DFT results

Task: estimate the r²SCAN+D3(BJ) result for ordered In0.5Al0.5Cl3 (C2) (+1.5% uniaxial strain along [100]).
Answer: energy at which optical absorption first reaches 10 per micrometre 4.735 eV, spectral reflectance at 589 nm 9.345 %, n at 589 nm 1.881, k (589 nm) 0.000, n at 193 nm 2.089 and k (193 nm) 0.260

Q: What does HSE06 hybrid DFT give for monoclinic BiSrO3 (-1.5% biaxial strain in the (010) plane)?
A: The energy at which optical absorption first reaches 10 per micrometre is 2.049 eV, the spectral reflectance at 589 nm is 37.48 %, the n at 589 nm is 3.973, the k (589 nm) is 0.830, the n at 193 nm is 2.254 and the k (193 nm) is 0.701.